Calculated properties

Within r2SCAN on HSE06 geometries, the La–Y complex (La(Zr)–Y(Hf)) in ordered Hf0.5Zr0.5O2 [Pc] (polar orthorhombic phase, Hf and Zr in alternate (001) planes, charge -1, spin 1/2, about C1 symmetry, nucleus: Zr with 7 O at 2.03 to 2.31 Å, 2.13 Å from the atom with the most spin) (remark: this charge is never the stable one; the isotropic part lacks core polarization; in a test radical the isotropic part was over 25% off the all-electron value) is found to have an axial ⁹¹Zr hyperfine coupling b (A∥ = a + 2b) of -1.04 MHz. Within PBEsol on HSE06 geometries, Ti on Zr's site in monoclinic ZrO2 [P21/c] (charge -1, spin 1/2, about C1 symmetry, nucleus: Zr with 7 O at 2.08 to 2.27 Å, 3.45 Å from the atom with the most spin) (remark: hardly checked against measurements for such a metal; the isotropic part lacks core polarization) is found to have an axial ⁹¹Zr hyperfine coupling b (A∥ = a + 2b) of 0.31 MHz.